Simulation summary

Within r²SCAN, CdAl<sub>2</sub>SiP<sub>4</sub> (I-42m, no. 121) (temperature: 300) is found to have a phonon thermal conductivity along the c axis at 300 K from r2SCAN Boltzmann transport calculations of 21.71 W m-1 K-1.
Within r²SCAN, the (116) facet of chalcopyrite ZnGeSb<sub>2</sub> (I-42d, no. 122) is found to have a surface energy of 0.57 J m⁻².
Na4CdP2 (C2) was studied in r2SCAN+rVV10, where its net magnetization equals 0.00 Bohr magnetons per atom.
Within r2SCAN+rVV10, TlAl<sub>2</sub>As<sub>3</sub> (Cmc2<sub>1</sub>, no. 36) is found to have a ρ<sub>calc</sub> of 5.39 g/cm³, a formation energy with respect to competing phases of 47 meV per atom and a crystal binding energy relative to isolated atoms of 3.54 eV atom⁻¹.
Within r2SCAN+U, Mg<sub>2</sub>VO<sub>3</sub> (Fddd, no. 70) is found to have a highest magnetic moment on any atom of 2.19 Bohr magnetons, a saturation magnetization of 0.00 T and a FM stabilisation energy against the most favourable competing order of -199 meV per magnetic atom.
Zr<sub>3</sub>W<sub>3</sub>Sb<sub>4</sub>Te<sub>10</sub> (R3m, no. 160) was studied in r2SCAN+rVV10, where its mean atomic volume equals 24.3 A^3/atom.
The (001) facet of GeS<sub>2</sub> (C2/c, no. 15) was studied in r2SCAN+rVV10, where its ionization potential (IP) equals 6.33 eV.
Within r²SCAN, ZnGa<sub>4</sub>ON<sub>4</sub> (P6<sub>3</sub>mc, no. 186) is found to have a mean atomic volume of 11.5 A^3/atom.
Ge<sub>2</sub>B<sub>2</sub>O<sub>7</sub> (C2/m, no. 12) was studied in r²SCAN, where its net magnetization equals 0.00 Bohr magnetons per atom.
Within r²SCAN, AlIr<sub>2</sub>O<sub>6</sub> (Pbcn, no. 60) is found to have a net magnetization of 0.09 Bohr magnetons per atom.
Within Boltzmann equation in PET-MAD, on a structure that the potential relaxed and DFT didn't, HgBe4Te5 (R3m) (temperature: 300) is found to have an off-diagonal share of the lattice thermal conductivity at 300 K in an MLIP-based BTE calculation of 1.73 %, a four-phonon scattering fraction for heat-carrying phonons at 300 K (BTE, MLIP) of 13.3 %, a mean free path above which phonons carry half of the heat at 300 K (Boltzmann transport, machine-learned potential) of 30.7 nm, a lattice contribution to the a-axis thermal conductivity at 300 K (MLFF + BTE) of 7.53 W m-1 K-1, a b-axis lattice thermal conductivity at 300 K (machine-learned interatomic potential, phonon BTE) of 7.53 W m-1 K-1 and a c-axis κ<sub>lat</sub> at 300 K from Boltzmann transport with a machine-learned force field of 1.52 W m-1 K-1.
Hf4Ni3CuSn4 (P-43m) was studied in r²SCAN, where its bulk modulus B equals 134 GPa.
Within r²SCAN, the (113) facet of ScZrPd<sub>6</sub> (P4/mmm, no. 123) is found to have a work function Φ of 4.35 eV.
Nb<sub>2</sub>MoC<sub>2</sub>Cl<sub>2</sub> (R-3m, no. 166) was studied in r2SCAN+rVV10, where its ρ<sub>calc</sub> equals 5.88 g/cm³, its formation energy with respect to competing phases equals 207 meV per atom, its crystal binding energy relative to isolated atoms equals 6.09 eV atom⁻¹ and its total density of states (TDOS) at E<sub>F</sub> equals 0.58 per eV per atom.
Within r²SCAN, the (211) facet of PtGe<sub>2</sub> (Fm-3m, no. 225) is found to have a work function Φ of 4.57 eV.
Within r²SCAN, the (010) surface of Rb3As4OBr2Cl4F7 (P1) is found to have a surface energy of 0.08 J m⁻².